[EAM (force field)] TaPt3 [Pm-3m] (remark: without LO-TO splitting): ω_max(Γ) = 157 cm^-1
[DFT-LDA] PdIn2 [Fm-3m] (remark: without LO-TO splitting): ω_max(Γ) = 162 cm^-1
[GGA-PBEsol] GaAl2N3 [I-4m2], -1.5% uniaxial strain along [001] (remark: without LO-TO splitting): ω_max(Γ) = 765 cm^-1
[r2SCAN meta-GGA] Mg2Cd2Hg2TeS5 [C2], -1.5% uniaxial strain along [010] (remark: without LO-TO splitting): ω_max(Γ) = 337 cm^-1